First-principles data

Task: estimate the r2SCAN+rVV10 result for bis(hexafluoroacetylacetonato)copper adsorbed on a full inhibitor layer of butanethiol (bound by BuSH → C4H9S* + ½ H2; 6.1 per nm²) on clean copper (111) surface (A = 1.48 nm² per cell).
Answer: minimum F(molecule)–H(inhibitor) distance 2.44 Å, precursor Cu height relative to the top of the undisturbed layer (highest heavy atom) 3.2 Å and Bader charge of the adsorbate -0.35 e

Task: estimate the transition-state theory on r2SCAN+rVV10 result for the reaction [C8H17O3P]H* + MoO2Cl2 → [C8H17O3P]MoOCl2(OH)* at a full inhibitor layer of octylphosphonic acid (bound by OctPO3H2 → PC8H18O3* + ½ H2; 5.0 per nm²), less one molecule per cell, on clean TiN(100) (A = 1.78 nm², P = 10 Pa) (remark: not checked against measurements; a higher saddle may lie on the way; from a constrained structure, not a true saddle; its electronic state is in doubt; the top may be a constrained point on the way into the layer; with estimated vibrations).
Answer: Arrhenius activation energy of the reaction from the adsorbed state at 400 °C 0.57 eV, log10 of the first-order pre-exponential factor for reaction of the adsorbed species in s⁻¹ at 400 °C 12.0, log10 of the rate constant from the adsorbed state in s⁻¹ at 400 °C 7.7, log10(k_rev/s⁻¹) at 400 °C 0.9 and base-10 logarithm of the per-site forward rate in s⁻¹ at 400 °C, assuming no reverse reaction 0.6

Q: What does transition-state theory on HSE06-D3(BJ)//r2SCAN+rVV10 give for the reaction [C6H5N]H* + Ru(EtCp)2 → [C6H5N]Ru(EtCp)* + EtCpH (Ru(EtCp)2 = bis(ethylcyclopentadienyl)ruthenium) at a full inhibitor layer of aniline (bound by aniline → C6H6N* + H*; 1.7 per nm²) on bare a-HfO2 (A = 1.19 nm², P = 10 Pa) (remark: not checked against measurements; crowded by its periodic images; one patch of a glass that a learned potential made; with estimated vibrations)?
A: The log10 of the net rate per site in s⁻¹ at 150 °C, ignoring competing reactions is -28.8, the log10 of the net rate per site in s⁻¹ at 250 °C, ignoring competing reactions is -23.4 and the log10 of the net rate per site in s⁻¹ at 350 °C, ignoring competing reactions is -19.7.

Task: estimate the rev-vdW-DF2//r2SCAN+rVV10 result for MoCl5 adsorbed on a full inhibitor layer of butanethiol (bound by BuSH + NH2* → C4H9S* + NH3; 3.4 per nm²), less one molecule per cell, on dimerized Si(100)-(2×1) slab bearing one NH2 per dimer along one side of the row and one H per dimer along the other (A = 1.18 nm² per cell) (remark: not checked against measurements).
Answer: molecular adsorption energy (negative if bound) -1.12 eV

Q: What does r2SCAN+rVV10 give for the reaction Ru(tmm)(CO)3 → Ru(tmm)(CO)2* + CO* (Ru(tmm)(CO)3 = tricarbonyl(trimethylenemethane)ruthenium) at a full inhibitor layer of (dimethylamino)trimethylsilane (bound by SiMe3(NMe2) → SiC3H9* + C2H6N*; 1.1 per nm²) on (2×2)-O/Ru(0001) with 1/4 ML of O at hcp sites (A = 1.76 nm² per cell) (remark: not checked against measurements; the inhibitors move aside, over an unknown barrier)?
A: The adsorbed-product state energy with respect to the isolated reactants is -2.25 eV.

Task: estimate the HSE06-D3(BJ)//r2SCAN+rVV10 result for the reaction Mo(CO)6 → Mo(CO)5* + CO at a full inhibitor layer of trimethoxy(phenyl)silane (bound by SiPh(OMe)3 + H* → SiC8H11O2* + CH4O; 1.8 per nm²) on amorphous Al2O3 with 7.2×10¹⁴ OH/cm² (A = 1.11 nm² per cell) (remark: not checked against measurements; one patch of a glass that a learned potential made; the slab has a lower form).
Answer: transition-state energy referenced to the reactants at infinite separation 1.35 eV, barrier height measured from the adsorbed state 1.96 eV, adsorbed-product state energy with respect to the isolated reactants 1.31 eV and reaction energy from the separated reactants to the separated products 0.82 eV

Q: What does transition-state theory on rev-vdW-DF2//r2SCAN+rVV10 give for the reaction C4H11O2Si* + H2O → C4H12O3Si + H* at a full inhibitor layer of butyltrihydroxysilane (bound by Si(nBu)(OH)3 + H* → SiC4H11O2* + H2O; 2.8 per nm²) on amorphous SiO2 with 4.1×10¹⁴ OH/cm² (A = 1.45 nm², P = 10 Pa) (remark: r2SCAN+rVV10 missed its lab check on layers' densities and losses; one patch of a glass that a learned potential made; the slab has a lower form)?
A: The Arrhenius activation energy of the reaction from the adsorbed state at 250 °C is 1.55 eV, the log10 of the rate constant from the adsorbed state in s⁻¹ at 250 °C is -3.6, the log10(k_rev/s⁻¹) at 250 °C is 2.0, the Ea,des of the gaseous product at 250 °C (Arrhenius) is 1.10 eV, the log10 of the first-order rate constant for desorption of the gaseous product in s⁻¹ at 250 °C is 9.3 and the log10 of the reactive uptake coefficient at 250 °C is -13.3.

Q: What does transition-state theory on HSE06-D3(BJ)//r2SCAN+rVV10 give for the reaction Ru(dmbd)(CO)2* + H2 → Ru(dmbd)(CO)2(H2) (which leaves the surface) on hydroxylated monoclinic ZrO2(-111), with 4.5 bridging OH per nm², carrying the product of Ru(dmbd)(CO)3 → Ru(dmbd)(CO)2* + CO (A = 1.33 nm², P = 10 Pa) (remark: not checked against measurements)?
A: The Arrhenius activation energy of the reaction from the adsorbed state at 250 °C is 0.80 eV, the log10 of the rate constant from the adsorbed state in s⁻¹ at 250 °C is 6.0, the log10(k_rev/s⁻¹) at 250 °C is 8.9, the Ea,des of the gaseous product at 250 °C (Arrhenius) is 0.66 eV, the log10 of the first-order rate constant for desorption of the gaseous product in s⁻¹ at 250 °C is 11.4 and the log10 of the reactive uptake coefficient at 250 °C is -6.8.

Q: What does RPBE//r2SCAN+rVV10 give for the reaction O-H* + Ru(EtCp)2 → O-Ru(EtCp)* + EtCpH (Ru(EtCp)2 = bis(ethylcyclopentadienyl)ruthenium) on disordered RuO2 layer on Ru(0001), with 3.8 OH per nm² (a model of ruthenium's native oxide) (1.57 nm² cell) (remark: r2SCAN+rVV10 missed its lab check on barriers; a lower path may exist; its electronic state is in doubt; one patch of a glass that a learned potential made)?
A: The barrier height measured from the adsorbed state is 2.01 eV and the transition-state energy referenced to the reactants at infinite separation is 2.53 eV.

Task: estimate the rev-vdW-DF2//r2SCAN+rVV10 result for the reaction Ru(PhEt)(Et-chd) → C16H21Ru* + H* (by C-H scission, with further changes of bonds; Ru(PhEt)(Et-chd) = (1-ethyl-1,4-cyclohexadiene)(ethylbenzene)ruthenium) on pristine C54-TiSi2(001) (A = 1.57 nm² per cell) (remark: not checked against measurements; other bonds change too; the slab has a lower form).
Answer: adsorbed-product state energy with respect to the isolated reactants -2.80 eV

Q: What does transition-state theory on optB88-vdW//r2SCAN+rVV10 give for the reaction WF6 → WF5* + F* at a full inhibitor layer of butanethiol (bound by BuSH → C4H9S* + ½ H2; 6.1 per nm²) on clean tungsten (110) surface (A = 1.48 nm², P = 10 Pa) (remark: not checked against measurements; from a constrained structure, not a true saddle; its electronic state is in doubt; the adsorbed precursor is ionized, so this holds only at about one per cell; the final products' energy is unknown; the inhibitors move aside, over an unknown barrier; the top may be a constrained point on the way into the layer; with estimated vibrations)?
A: The log10 of the net rate per site in s⁻¹ at 250 °C, ignoring competing reactions is -22.7, the log10 of the net rate per site in s⁻¹ at 400 °C, ignoring competing reactions is -17.6 and the log10 of the net rate per site in s⁻¹ at 550 °C, ignoring competing reactions is -14.3.

Task: estimate the optB88-vdW//r2SCAN+rVV10 result for bis(ethylcyclopentadienyl)ruthenium adsorbed on a full inhibitor layer of (dimethylamino)trimethylsilane (bound by SiMe3(NMe2) → SiC5H14N* + ½ H2; 2.0 per nm²) on bare tetragonal W2N(001) in the β-Mo2N structure (A = 1.46 nm² per cell) (remark: not checked against measurements; its electronic state is in doubt; the slab has a lower form).
Answer: molecular adsorption energy (negative if bound) -1.25 eV

Task: estimate the transition-state theory on optB88-vdW//r2SCAN+rVV10 result for the reaction MoO2Br* + H2 → (MoO2Br·H2)* (with its H-H bond parted) on O-MoO2Br*-bearing amorphous MoO3 surface (4.1 OH per nm², representing native MoOx) formed by O-H* + MoO2Br2 → O-MoO2Br* + HBr (A = 1.46 nm², P = 10 Pa) (remark: not checked against measurements; a structure isn't fully relaxed; one patch of a glass that a learned potential made; the path was followed in a higher electronic state; the precursor's own reaction is doubtful; with estimated vibrations).
Answer: log10 of the net rate per site in s⁻¹ at 150 °C, ignoring competing reactions -17.7, log10 of the net rate per site in s⁻¹ at 250 °C, ignoring competing reactions -13.9, log10 of the net rate per site in s⁻¹ at 350 °C, ignoring competing reactions -11.3 and log10 of the net rate per site in s⁻¹ at 450 °C, ignoring competing reactions -9.4

Task: estimate the transition-state theory on r2SCAN+rVV10 result for the reaction Ru(tmm)(CO)3 → RuC6H6O2* + CO* (Ru(tmm)(CO)3 = tricarbonyl(trimethylenemethane)ruthenium) at a full inhibitor layer of aniline (bound by aniline → C6H6N* + ½ H2; 3.9 per nm²) on 0.50 ML O/Mo(110) in the (2×1) phase (3-fold hollow sites) (A = 1.82 nm², P = 10 Pa) (remark: not checked against measurements; a higher saddle may lie on the way; from a constrained structure, not a true saddle; the inhibitors move aside, over an unknown barrier; the product can fall back, so it assumes a further step that takes 1 s; with estimated vibrations).
Answer: log10 of the net rate per site in s⁻¹ at 150 °C, ignoring competing reactions -35.2, log10 of the net rate per site in s⁻¹ at 250 °C, ignoring competing reactions -31.4 and log10 of the net rate per site in s⁻¹ at 350 °C, ignoring competing reactions -28.8

Q: What does transition-state theory on rev-vdW-DF2//r2SCAN+rVV10 give for the reaction O-H* + RuCpEt(CO)2 → O-Ru(C5H5)(CO)2* + C2H6 (RuCpEt(CO)2 = dicarbonyl(cyclopentadienyl)(ethyl)ruthenium) on wurtzite CoO(0001) with 5.7 bridging OH per nm² (a model of cobalt's native oxide) (1.40 nm² cell, gas at 10 Pa) (remark: this method missed its lab check on sticking probabilities; this method nearly closes the oxide's gap; with estimated vibrations)?
A: The log10 of the rate constant from the adsorbed state in s⁻¹ at 250 °C is -3.1.

Task: estimate the transition-state theory on optB88-vdW//r2SCAN+rVV10 result for the reaction N-H* + MoO2Cl2 → N-MoOCl2(OH)* on θ-TaN(0001) surface with NH at full coverage in place of the next N layer (A = 0.89 nm², P = 10 Pa) (remark: r2SCAN+rVV10 missed its lab check on sticking probabilities; a structure isn't fully relaxed; its electronic state is in doubt).
Answer: log10(k_rev/s⁻¹) at 250 °C -0.4

Q: What does transition-state theory on rev-vdW-DF2//r2SCAN+rVV10 give for the reaction Si-H* + MoF6 → Si-F* + MoHF5 on β-Si3N4(0001) with 6.0 Si-H/nm² and 6.0 NH/nm² (A = 1.50 nm², P = 10 Pa) (remark: this method missed its lab check on sticking probabilities)?
A: The log10(k_rev/s⁻¹) at 250 °C is 2.7 and the log10 of the reactive uptake coefficient at 250 °C is -9.6.

Task: estimate the transition-state theory on optB88-vdW//r2SCAN+rVV10 result for the reaction Ru(dmbd)(CO)3 → C9H9O3Ru* + H* (by C-H scission; Ru(dmbd)(CO)3 = tricarbonyl(2,3-dimethylbutadiene)ruthenium) on clean TiC(100) (A = 1.21 nm², P = 10 Pa) (remark: r2SCAN+rVV10 missed its lab check on sticking probabilities; with estimated vibrations).
Answer: log10 of the rate constant from the adsorbed state in s⁻¹ at 250 °C 0.9

Q: What does transition-state theory on optB88-vdW//r2SCAN+rVV10 give for the reaction Cl* + PH2(tBu) → H* + PH(tBu)Cl (PH2(tBu) = (tert-butyl)phosphine) on Si0.5Ge0.5(100)-(2×1), with one Cl on each dimer atom (1.22 nm² cell, gas at 10 Pa) (remark: r2SCAN+rVV10 missed its lab check on sticking probabilities; a lower path may exist; a lower, reacted state exists; one random arrangement of the alloy; with estimated vibrations)?
A: The log10 of the rate constant from the adsorbed state in s⁻¹ at 250 °C is -5.1.

Q: What does ωB97M-V//r2SCAN+rVV10 give for the reaction Ge-H* + SiHCl3 → Ge-SiHCl2* + HCl on Ge(100)-(2×1) with H-Ge-Ge-H surface dimers (one H per dimer atom) (A = 1.28 nm² per cell) (remark: not checked against measurements)?
A: The adsorbed-product state energy with respect to the isolated reactants is 0.14 eV, the reaction energy from the separated reactants to the separated products is 0.39 eV and the by-product desorption energy is 0.24 eV.

Task: estimate the transition-state theory on r2SCAN+rVV10 result for the reaction [C5H4N]* + MoO2Cl2 → Cl* + [C5H4N]MoO2Cl* at a full inhibitor layer of pyridine (bound by pyridine → C5H4N* + ½ H2; 4.2 per nm²) on bare Pt(111) (1.67 nm² cell, gas at 10 Pa) (remark: not checked against measurements; an unconfirmed saddle; the adsorbed precursor is ionized, so this holds only at about one per cell; the product can fall back, so it assumes a further step that takes 1 s; with estimated vibrations).
Answer: log10 of the net rate per site in s⁻¹ at 250 °C, ignoring competing reactions -17.1, log10 of the net rate per site in s⁻¹ at 400 °C, ignoring competing reactions -16.2 and log10 of the net rate per site in s⁻¹ at 550 °C, ignoring competing reactions -15.6

Task: estimate the transition-state theory on optB88-vdW//r2SCAN+rVV10 result for the reaction Ru(tmm)(CO)3 → C7H5O3Ru* + H* (by C-H scission; Ru(tmm)(CO)3 = tricarbonyl(trimethylenemethane)ruthenium) on W-terminated WC(0001), bare (A = 0.88 nm², P = 10 Pa) (remark: r2SCAN+rVV10 missed its lab check on sticking probabilities; the adsorbed molecule has a nearly broken bond; with estimated vibrations).
Answer: log10 of the net rate per site in s⁻¹ at 150 °C, ignoring competing reactions 4.2, log10 of the net rate per site in s⁻¹ at 250 °C, ignoring competing reactions 4.2, log10 of the net rate per site in s⁻¹ at 350 °C, ignoring competing reactions 4.1 and log10 of the net rate per site in s⁻¹ at 450 °C, ignoring competing reactions 4.1

Q: What does transition-state theory on optB88-vdW//r2SCAN+rVV10 (no better than guessing on published processes) give for the initial uptake of tricarbonyl(2,3-dimethylbutadiene)ruthenium with no inhibitor on bare Ru(0001) versus 4H-SiC(0001), with one OH on each top Si atom (precursor at 10 Pa) (remark: r2SCAN+rVV10 missed its lab check on sticking probabilities; first steps on ideal surfaces, not a film's selectivity; this approach missed its lab check on selectivity; uptake on Ru(0001) may be too high; uptake on hydroxylated SiC is rough)?
A: The orders of magnitude in uptake-rate ratio, Ru(0001) over hydroxylated SiC, at 150 °C is 22.5, the orders of magnitude in uptake-rate ratio, Ru(0001) over hydroxylated SiC, at 250 °C is 19.6 and the orders of magnitude in uptake-rate ratio, Ru(0001) over hydroxylated SiC, at 350 °C is 17.5.

Q: What does transition-state theory on rev-vdW-DF2//r2SCAN+rVV10 give for H2 adsorbed on AlN(0001), with NH2 on three in four of the top Al atoms and NH3 on the rest, carrying the product of Ru(PhEt)(Et-chd) → Ru(PhEt)* + Et-chd (1.00 nm² cell) (remark: not checked against measurements; includes a rearrangement of the surface; the polar slab has an unscreened field; the precursor's own reaction is doubtful)?
A: The activation energy for molecular desorption from the Arrhenius equation at 250 °C is 0.02 eV, the base-10 logarithm of the rate constant for desorption of the intact molecule in s⁻¹ at 150 °C is 12.0, the base-10 logarithm of the rate constant for desorption of the intact molecule in s⁻¹ at 250 °C is 12.0, the base-10 logarithm of the rate constant for desorption of the intact molecule in s⁻¹ at 350 °C is 12.1 and the base-10 logarithm of the rate constant for desorption of the intact molecule in s⁻¹ at 450 °C is 12.1.

Task: estimate the transition-state theory on rev-vdW-DF2//r2SCAN+rVV10 result for the reaction CoCp2 → C10H9Co* + H* (by C-H scission; CoCp2 = bis(cyclopentadienyl)cobalt) at a full inhibitor layer of acetic acid (bound by AcOH → C2H3O2* + ½ H2; 6.8 per nm²) on clean cobalt (0001) surface (A = 1.47 nm², P = 10 Pa) (remark: not checked against measurements; an unconfirmed saddle; assumes that the H is carried off; its electronic state is in doubt; the inhibitors move aside, over an unknown barrier; with estimated vibrations).
Answer: log10 of the net rate per site in s⁻¹ at 150 °C, ignoring competing reactions -28.7, log10 of the net rate per site in s⁻¹ at 250 °C, ignoring competing reactions -23.5 and log10 of the net rate per site in s⁻¹ at 350 °C, ignoring competing reactions -19.9

Task: estimate the r2SCAN+rVV10 result for the reaction Ru(acac)(CO)2* + H2 → RuH(CO)2* + Hacac on amorphous WO3 with 4.1 OH per nm² (a model of tungsten's native oxide), carrying the product of O-H* + Ru(acac)2(CO)2 → O-Ru(acac)(CO)2* + Hacac (1.46 nm² cell) (remark: not checked against measurements; a lower path may exist; one patch of a glass that a learned potential made; the precursor's own reaction is doubtful).
Answer: barrier height measured from the adsorbed state 1.51 eV and transition-state energy referenced to the reactants at infinite separation 1.43 eV

Task: estimate the optB88-vdW//r2SCAN+rVV10 result for the reaction O-[C3H9Si]* + HfCl4 → O-HfCl3* + [C3H9Si]Cl at a full inhibitor layer of (dimethylamino)trimethylsilane (bound by SiMe3(NMe2) + H* → SiC3H9* + C2H7N; 2.3 per nm²) on hydroxylated rutile SnO2(110), with 4.7 terminal OH and 4.7 bridging OH per nm² (A = 1.29 nm² per cell) (remark: not checked against measurements; sensitive to the slab's thickness).
Answer: adsorbed-product state energy with respect to the isolated reactants -0.04 eV and reaction energy from the separated reactants to the separated products -0.05 eV

Q: What does transition-state theory on HSE06-D3(BJ)//r2SCAN+rVV10 give for H2 adsorbed on amorphous TiO2 with 4.1 OH per nm², carrying the product of O-H* + MoCp2H2 → O-MoH(C5H5)2* + H2 (1.46 nm² cell) (remark: not checked against measurements; one patch of a glass that a learned potential made)?
A: The activation energy for molecular desorption from the Arrhenius equation at 250 °C is 0.02 eV, the base-10 logarithm of the rate constant for desorption of the intact molecule in s⁻¹ at 150 °C is 12.1, the base-10 logarithm of the rate constant for desorption of the intact molecule in s⁻¹ at 250 °C is 12.2, the base-10 logarithm of the rate constant for desorption of the intact molecule in s⁻¹ at 350 °C is 12.2 and the base-10 logarithm of the rate constant for desorption of the intact molecule in s⁻¹ at 450 °C is 12.2.